First-principles data

beta-silicon nitride, Al_Si-Vac_N complex, charge +1, spin 1/2, on the N site with 3 Si at a mean 1.73 Å, about Cs symmetry, nucleus: N with 3 Si at 1.69 to 1.76 Å, 1.69 Å from the atom with the most spin, mean of 2 alike, the lower in isotropic coupling's size of 2 such by HSE06 hybrid DFT (remark: this charge is never the stable one) => isotropic hyperfine parameter A_iso of ¹⁴N 5.46 MHz, axial part b of the ¹⁴N hyperfine interaction (A∥ = a_iso + 2b) 1.45 MHz, ¹⁴N nuclear quadrupole coupling constant -2.28 MHz, quadrupolar asymmetry parameter η_Q 0.25, site spin magnetisation (Voronoi-cell integration) 0.026 electrons, l = 0 projected spin population in the atom's PAW sphere 0.002 electrons
gallium nitride, Si_Ga-Vac_Ga complex, charge -1, spin 1/2, about C1 symmetry, nucleus: N with 4 Ga at 1.95 to 1.96 Å, 2.97 Å from the atom with the most spin by PBEsol on HSE06 geometries => isotropic hyperfine parameter A_iso of ¹⁴N 3.80 MHz, axial part b of the ¹⁴N hyperfine interaction (A∥ = a_iso + 2b) 2.03 MHz, ¹⁴N nuclear quadrupole coupling constant 0.07 MHz, site spin magnetisation (Voronoi-cell integration) 0.038 electrons